Formula & Symmetry & Functional & Result \\
\hline
monoclinic Ba3 N7 P3 & P2/c, No. 13 & r2SCAN & electron density-of-states effective mass 3.7 m0; N$_{c}$ at 300 K 1.8e+20 per cm³; spacing of the two lowest CBs 0.31 eV; effective mass of a hole (m*$_{h}$) 1.7 m0; valence band DOS mass 4.9 m0; effective density of states in the valence band at 300 K 2.7e+20 per cm³ \\
tetragonal Cu1 Ir3 Mg4 & I4/mmm, No. 139 & r2SCAN & volume 14.8 Å³ per atom \\
tetragonal Mg1 Pt2 Zn2 & P4/mbm, No. 127 & r2SCAN & CIELAB lightness L* 79; colour parameter a* 1; CIELAB b* 2; CIELAB chroma C* 2 \\
tetragonal ordered SrPd$_{2}$Sn$_{1.5}$Ge$_{0.5}$ & P-4m2, No. 115 & r2SCAN & Sr 4d partial density of states at the Fermi level per eV per Sr atom 0.46; Pd 4d partial density of states at the Fermi level per eV per Pd atom 0.27; Sn 5s partial density of states at the Fermi level per eV per Sn atom 0.055; Sn 5p partial density of states at the Fermi level per eV per Sn atom 0.60; Ge 4s partial density of states at the Fermi level per eV per Ge atom 0.072; Ge 4p partial density of states at the Fermi level per eV per Ge atom 0.51 \\